First-principles data

yttrium cobalt silicide YCoSi₂ (Immm, no. 71), (103) surface, no spin | DFT (r2SCAN) | work function 3.85 eV